DFT results

| Compound | Case | Theory | Remark | Projectile force F_proj [eV/Å] | Distance between the projectile and the nearest Si atom [Å] | Kinetic energy carried by the projectile [eV] |
|---|---|---|---|---|---|---|
| dimerized Si(100) (2×1) with a single Cl chemisorbed on every dimer atom | one impact of a neutral 50 eV Xe atom, perpendicular incidence, path 1.91 Å from one Si lying 1.2 Å below the top and 0.14 Å from a second Si lying 2.5 Å below the top, slab temperature 0 K, at the time of largest force on the projectile | r2SCAN molecular dynamics | one trajectory, not a mean | 23.9 | 1.89 | 24.90 |